Simulation summary

Mg3Na2P2S (space group P4/mmm, tetragonal), at the lattice parameters of Mg3Ag2P2S
functional: r2SCAN meta-GGA
average nearest-neighbor distance ⟨dNN⟩: 2.563 angstrom
average distance from the Na site to its 12 nearest neighbors: 2.901 angstrom

ZrSSe, two-dimensional (2D) nanosheet
functional: DFT-LDA
average nearest-neighbor distance ⟨dNN⟩: 2.561 angstrom
thickness excluding van der Waals radii: 3.197 angstrom
lattice parameter a: 3.661 angstrom
unit-cell edge length b: 6.322 angstrom
average distance from the Zr site to its 6 nearest neighbors: 2.593 angstrom

aluminium niobate (space group Imm2, orthorhombic), under biaxial strain of +3% in the (001) plane, other dimensions fixed
functional: DFT (PBE)
average nearest-neighbor distance ⟨dNN⟩: 1.878 angstrom
d_min(Al–first shell): 1.837 angstrom
distance from aluminum to the furthest atom in its first coordination sphere: 2.013 angstrom

Y2Ga2AlInN6 (space group P1, triclinic), under biaxial strain of +1.6% in the (001) plane, other dimensions fixed
functional: DFT (PBE)
average nearest-neighbor distance ⟨dNN⟩: 2.032 angstrom
d_min(Ga–first shell): 1.951 angstrom
distance from gallium to the furthest atom in its first coordination sphere: 2.081 angstrom

WTi3Si4 (space group Pmm2, orthorhombic), under biaxial strain of +1% in the (010) plane, other dimensions fixed
functional: DFT (PBEsol)
average nearest-neighbor distance ⟨dNN⟩: 2.619 angstrom
d_min(Si–first shell): 2.598 angstrom
distance from silicon to the furthest atom in its first coordination sphere: 3.001 angstrom

rock-salt zinc(II) oxide (space group Fm-3m, cubic)
functional: r2SCAN meta-GGA
remark: doubtful
average nearest-neighbor distance ⟨dNN⟩: 2.139 angstrom
average distance from the Zn site to its 6 nearest neighbors: 2.139 angstrom

TaAgAl2 (space group I4/mmm, tetragonal), at the lattice parameters of TaNiAl2
functional: DFT (PBE)
average nearest-neighbor distance ⟨dNN⟩: 2.750 angstrom
average distance from the Ag site to its 12 nearest neighbors: 2.760 angstrom

Ni2PAs (space group Amm2, orthorhombic), +4.5% [010] uniaxial strain, lateral dimensions fixed
functional: DFT (PBEsol)
average nearest-neighbor distance ⟨dNN⟩: 2.344 angstrom
d_min(P–first shell): 2.282 angstrom
distance from phosphorus to the furthest atom in its first coordination sphere: 2.422 angstrom